DFT results

| Crystal | Symmetry | System | Functional | Result |
|---|---|---|---|---|
| InGa5As4Sb2 | P3m1 | neutral As-on-Ga antisite (site 2 of 5), 36-atom cell | r2SCAN0 | theoretical E_gap (HOMO-LUMO) 0.000 eV |
| Ru3Sn7 | Im-3m | Cu substituting for Sn (7-fold site), 1 in 28 | DFT (r2SCAN) | lattice constant a 9.374 Å; doped-site bond distance d_avg, averaged over the 7 nearest neighbours 2.782 Å; relative change in mean atomic volume -0.970 % |